Compound  Symmetry  Case  Theory  Result
TiPtS4  C2/m  -  PBE+D3(BJ)  atomic volume 18.3 A^3/atom
SnGe  P63mc  -  PET-OMat-S (machine-learned potential)  relative energy E_rel (reference: P3m1 structure) -45.27 meV per atom
Th2FeN3  Immm  -  MACE-MPA-0 (machine-learned potential)  formation energy from the elements -1.35 eV per atom
TaHf2Se6  -  two-dimensional (2D) nanosheet  DFT-LDA  work function φ 5.19 eV